Calculated properties

- TaMo$_{5}$ in P2/m: DFT-PBEsol density of states within about 0.4 eV of the Fermi level 0.528 states/eV per atom, highest zone-centre vibration of the computed cell 270.2 cm⁻¹